Simulation summary

[r²SCAN] MnFeGe [P-3m1]: density = 7.74 g/cm³, energy above competing phases = 97 meV/atom, cohesive energy = 3.98 eV/atom, states at Fermi level = 0.57 per eV per atom
[r2SCAN+rVV10] MoS [Pm]: density = 6.21 g/cm³, energy above competing phases = 42 meV/atom, cohesive energy = 5.24 eV/atom, states at Fermi level = 0.14 per eV per atom